DFT results

[PBEsol on HSE06 geometries] baddeleyite (ZrO2), defect pair of Cl at the O position and Mg at the Zr position, charge -2, spin 1/2, on the O site with 3 Zr at a mean 2.09 Å, about C1 symmetry, nucleus: Zr with 7 O at 2.04 to 2.30 Å, 5.63 Å from the atom with the most spin (remark: hardly checked against measurements for such a metal; much of the isotropic part may be the PAW potential's error; the isotropic part is numerically unsure by about 3 MHz; the orbital term is left out, and may be large; the isotropic part lacks core polarization): ⁹¹Zr Fermi contact term A_iso = -6.89 MHz